Computed values

According to r²SCAN, MnCrP₂S₆ (C2) (biaxially strained by +1.5% in the (001) plane) (remark: doubtful) has a density of states within about 0.2 eV of the Fermi energy of 0.321 states/eV per atom and a spin polarization ratio near the Fermi energy of 50.63 %.